{"formula": "clean monoclinic WO3(001)", "case": "ordered monolayer of the carboxylic acid C11H5F17O2 (R-COOH → RCOO* + H*, R = 1H,1H,2H,2H-perfluorodecyl, H* on a surface anion), 3.69 molecules per nm², 2 per cell", "xc": "optB88-vdW on rev-vdW-DF2 geometries", "remark": "this kind of calculation missed its lab check; such changes were mostly too negative; protons moved, so the layer isn't quite the equation's product", "WF shift vs. uncoated substrate (flat-band vacuum-level step) [eV]": -0.62}
{"formula": "aqueous [TeCl(OH)3(H2O)2]", "case": "distorted octahedral, singlet", "xc": "ωB97M-V/SMD//B3LYP-D4 with no outer waters", "q_IAO(Te) [e]": 2.05, "Knizia IAO charge on the ligated Cl atom [e]": -0.72, "average net charge per water ligand from IAO population analysis [e]": 0.06, "⟨q_IAO⟩ of the OH ligands [e]": -0.48, "maximum hydrogen IAO charge [e]": 0.421}
{"formula": "AlMe3 adsorbed on GaN(10-10), with one NH2 on each top Ga and one H on each top N", "case": "coverage 1.01 per nm², intact", "xc": "r²SCAN+rVV10", "remark": "not checked against measurements; counts from the monomer, though the vapour can be largely dimers", "adsorption energy E_ads (negative = exothermic) [eV]": -1.58}
{"formula": "monoclinic diarsenic triselenide", "sg": "P21/c", "case": "ruthenium in an interstitial position", "xc": "r²SCAN+rVV10", "Bader charge of the Ru atom in charge state +2 [e]": 0.46, "Bader charge of the Ru atom in charge state +1 [e]": 0.40, "Bader charge of the Ru atom in charge state 0 [e]": 0.20, "Bader charge of the Ru atom in charge state -1 [e]": 0.21, "Bader charge of the Ru atom in charge state -2 [e]": 0.16}
{"formula": "CH3CH2CH2CH* → CH3CH2CH2C* + H* on W(110)", "xc": "r²SCAN+rVV10//rev-vdW-DF2", "remark": "the same calculation in rev-vdW-DF2 missed its lab check", "energy barrier for the surface reaction from the adsorbed initial state [eV]": 0.22}
{"formula": "formation of C5H5* and SiCl* from cyclo[CH(SiCl)CHCHCHCH]* on PtSi(011) with Si termination (lattice constants b < a < c)", "xc": "rev-vdW-DF2", "remark": "not checked against measurements", "ΔE of reaction with adsorbates at infinite separation [eV]": 0.37}
{"formula": "the reaction Ru(chd)(CO)2* → Ru(CO)2* + chd* on Ru(10-15)", "case": "chd: 1,3-cyclohexadiene", "xc": "harmonic transition-state theory on rev-vdW-DF2", "remark": "this method missed its lab check on barriers; the barrier may be far too high, as the path may not begin at the reactant's lowest pose", "log10(kf/s⁻¹) at 200 °C": 5.7, "log10(kf/s⁻¹) at 300 °C": 7.1, "log10(kf/s⁻¹) at 400 °C": 8.2, "log10 of the site-normalized backward rate constant in s⁻¹ at unit coverages, 300 °C": 3.9}
{"formula": "gallium monoarsenide", "sg": "F-43m", "case": "Sc_Ga at the (111) intrinsic stacking fault, charge 0", "xc": "r²SCAN (VASP)", "Q_Bader(Sc), site nearest the fault plane [e]": 1.6, "minimum Sc–As separation for the site nearest the fault plane [Å]": 2.598, "off-center displacement of Sc at the site closest to the fault plane [Å]": 0.04, "Bader charge on Sc in the bulk-like region far from the fault [e]": 1.6, "minimum Sc–As distance far from the fault plane [Å]": 2.593, "distance of the Sc atom from its ideal site in the bulk-like region far from the fault [Å]": 0.01}